Q: What does DFT-r2SCAN give for tetragonal PbS2Se2Sn3 [P4/mmm, no. 123]?
A: The crystallographic density Dx is 6.155 g/cm³, the mean distance to the closest neighbouring atom is 2.977 Å, the a-axis lattice constant is 5.965 Å, the lattice parameter c is 5.955 Å, the average distance between Se and its 6 nearest neighbours is 2.981 Å and the average distance between S and its 6 nearest neighbours is 2.981 Å.

Q: What does DFT-PBEsol give for Li4Mg4As3P [P-43m]?
A: The crystallographic density Dx is 2.776 g/cm³, the mean distance to the closest neighbouring atom is 2.626 Å, the a-axis lattice constant is 6.107 Å, the average distance between P and its 8 nearest neighbours is 2.621 Å and the average distance between As and its 8 nearest neighbours is 2.652 Å.

Q: What does DFT-PBEsol give for tetragonal O3PbRu [I4/mcm, no. 140]?
A: The crystallographic density Dx is 9.810 g/cm³, the mean distance to the closest neighbouring atom is 2.094 Å, the a-axis lattice constant is 5.507 Å, the lattice parameter c is 7.953 Å and the average distance between Pb and its 12 nearest neighbours is 2.784 Å.

Q: What does DFT-PBE give for monoclinic Al3As3GaN [Cm, no. 8]?
A: The crystallographic density Dx is 4.136 g/cm³, the mean distance to the closest neighbouring atom is 2.162 Å, the a-axis lattice constant is 7.672 Å, the unit-cell edge length b is 7.661 Å, the lattice parameter c is 6.551 Å and the lattice angle β of the conventional cell is 125.7 °.

Q: What does DFT-PBE give for CuAlHfTiO6 [R3]?
A: The crystallographic density Dx is 6.484 g/cm³, the mean distance to the closest neighbouring atom is 1.931 Å, the a-axis lattice constant is 5.176 Å, the lattice parameter c is 13.67 Å, the average distance between Ti and its 6 nearest neighbours is 2.016 Å and the average distance between Hf and its 6 nearest neighbours is 2.111 Å.

Q: What does DFT-PBE give for monoclinic CdHg5S5Se [Pm, no. 6]?
A: The crystallographic density Dx is 6.855 g/cm³, the mean distance to the closest neighbouring atom is 2.593 Å, the a-axis lattice constant is 7.376 Å, the unit-cell edge length b is 4.263 Å, the lattice parameter c is 10.44 Å and the lattice angle β of the conventional cell is 90.03 °.

Q: What does DFT-PBE give for paraelectric LiO3Ta?
A: The crystallographic density Dx is 7.199 g/cm³, the mean distance to the closest neighbouring atom is 1.987 Å, the a-axis lattice constant is 5.224 Å, the lattice parameter c is 13.81 Å and the average distance between Ta and its 6 nearest neighbours is 1.998 Å.
When LiO3Ta (R-3c) is measured, a = 5.22, c = 13.763 Å (trigonal). When LiO3Ta (3m, R3c) is measured, the density is 7.45 g/cm³ (single crystal).

Task: estimate the DFT-PBEsol result for Co3NiPtCu3Al8 [Pmm2].
Answer: crystallographic density Dx 7.056 g/cm³, mean distance to the closest neighbouring atom 2.486 Å, a-axis lattice constant 2.885 Å, unit-cell edge length b 5.898 Å, lattice parameter c 11.58 Å and average distance between Pt and its 14 nearest neighbours 2.732 Å

Task: estimate the DFT-PBEsol result for monoclinic Al2GaInN4 [Pm, no. 6].
Answer: crystallographic density Dx 5.165 g/cm³, mean distance to the closest neighbouring atom 1.923 Å, a-axis lattice constant 5.223 Å, unit-cell edge length b 3.219 Å, lattice parameter c 5.633 Å and lattice angle β of the conventional cell 90.21 °

Task: estimate the DFT-PBEsol result for B2 CaHg.
Answer: crystallographic density Dx 7.742 g/cm³, mean distance to the closest neighbouring atom 3.225 Å and average distance between Ca and its 8 nearest neighbours 3.225 Å

Task: estimate the DFT-PBE result for CsAlSO [Imma].
Answer: crystallographic density Dx 3.510 g/cm³, mean distance to the closest neighbouring atom 2.331 Å, a-axis lattice constant 5.931 Å, unit-cell edge length b 7.317 Å, lattice parameter c 9.068 Å and average distance between O and its 2 nearest neighbours 1.727 Å

Q: What does DFT-PBEsol give for cubic FeNi6Pt [Fm-3m, no. 225]?
A: The crystallographic density Dx is 11.18 g/cm³, the mean distance to the closest neighbouring atom is 2.511 Å, the a-axis lattice constant is 7.102 Å, the average distance between Pt and its 12 nearest neighbours is 2.511 Å and the average distance between Fe and its 12 nearest neighbours is 2.511 Å.

Q: What does DFT-PBEsol give for orthorhombic Au3Na4Pb4Pd [C222, no. 21]?
A: The crystallographic density Dx is 9.576 g/cm³, the mean distance to the closest neighbouring atom is 2.916 Å, the a-axis lattice constant is 9.554 Å, the unit-cell edge length b is 10.48 Å, the lattice parameter c is 5.607 Å and the average distance between Au and its 10 nearest neighbours is 2.976 Å.

Q: What does DFT-PBEsol give for rhombohedral Co9MoNb2 [R3m, no. 160]?
A: The crystallographic density Dx is 9.911 g/cm³, the mean distance to the closest neighbouring atom is 2.447 Å, the a-axis lattice constant is 5.064 Å, the lattice parameter c is 18.38 Å and the average distance between Nb and its 12 nearest neighbours is 2.543 Å.

Task: estimate the DFT-PBEsol result for monoclinic Ge4Pd5Pt3Si4 [Pm, no. 6].
Answer: crystallographic density Dx 10.29 g/cm³, mean distance to the closest neighbouring atom 2.446 Å, lattice angle β of the conventional cell 90.05 °, average distance between Pt and its 10 nearest neighbours 2.685 Å and average distance between Pd and its 10 nearest neighbours 2.696 Å

Q: What does DFT-r2SCAN give for monoclinic Al2In3N6Sc [P2/m, no. 10]?
A: The crystallographic density Dx is 6.565 g/cm³, the mean distance to the closest neighbouring atom is 2.175 Å, the a-axis lattice constant is 5.471 Å, the unit-cell edge length b is 3.156 Å, the lattice parameter c is 7.727 Å and the lattice angle β of the conventional cell is 90.11 °.

Q: What does DFT-PBEsol give for tetragonal Hf3O8Ti [I-42m, no. 121]?
A: The crystallographic density Dx is 9.126 g/cm³, the mean distance to the closest neighbouring atom is 1.979 Å, the a-axis lattice constant is 5.007 Å, the lattice parameter c is 10.33 Å, the average distance between Hf and its 4 nearest neighbours is 2.090 Å and the average distance between Ti and its 4 nearest neighbours is 1.858 Å.

Q: What does DFT-PBE give for monoclinic Ag2Fe3NiPt6 [C2/m, no. 12]?
A: The crystallographic density Dx is 15.01 g/cm³, the mean distance to the closest neighbouring atom is 2.671 Å, the a-axis lattice constant is 9.460 Å, the unit-cell edge length b is 5.598 Å, the lattice parameter c is 6.743 Å and the lattice angle β of the conventional cell is 92.20 °.

Q: What does DFT-r2SCAN give for tetragonal InS4Tl3 [I422, no. 97]?
A: The crystallographic density Dx is 6.717 g/cm³, the mean distance to the closest neighbouring atom is 2.774 Å, the a-axis lattice constant is 7.851 Å, the lattice parameter c is 6.869 Å, the average distance between Tl and its 4 nearest neighbours is 2.841 Å and the average distance between In and its 4 nearest neighbours is 3.375 Å.

Q: What does DFT-PBE give for rhombohedral LiNaNb2O6 [R3, no. 146]?
A: The crystallographic density Dx is 4.402 g/cm³, the mean distance to the closest neighbouring atom is 1.960 Å, the a-axis lattice constant is 5.393 Å, the lattice parameter c is 14.00 Å and the average distance between Nb and its 6 nearest neighbours is 2.020 Å.

Q: What does DFT-PBE give for rhombohedral CdCoFeO24P6Sb2 [R3, no. 146]?
A: The crystallographic density Dx is 3.758 g/cm³, the mean distance to the closest neighbouring atom is 1.615 Å, the a-axis lattice constant is 8.464 Å, the lattice parameter c is 22.23 Å, the average distance between Fe and its 6 nearest neighbours is 2.025 Å and the average distance between Co and its 6 nearest neighbours is 2.015 Å.

Q: What does DFT-r2SCAN give for SrCa3Si8 [C222]?
A: The crystallographic density Dx is 2.830 g/cm³, the mean distance to the closest neighbouring atom is 2.573 Å, the a-axis lattice constant is 6.112 Å, the unit-cell edge length b is 13.56 Å, the lattice parameter c is 6.125 Å and the average distance between Sr and its 12 nearest neighbours is 3.231 Å.

Task: estimate the DFT-PBEsol result for Li4ZrTiO6 [C2].
Answer: crystallographic density Dx 3.937 g/cm³, mean distance to the closest neighbouring atom 2.006 Å, a-axis lattice constant 5.224 Å, unit-cell edge length b 8.805 Å, lattice parameter c 5.186 Å and lattice angle β of the conventional cell 111.6 °

Q: What does DFT-PBE give for Ga2ScInN4 [Pmmm]?
A: The crystallographic density Dx is 6.570 g/cm³, the mean distance to the closest neighbouring atom is 2.216 Å, the a-axis lattice constant is 3.173 Å, the unit-cell edge length b is 4.489 Å, the lattice parameter c is 6.304 Å and the average distance between Ga and its 6 nearest neighbours is 2.239 Å.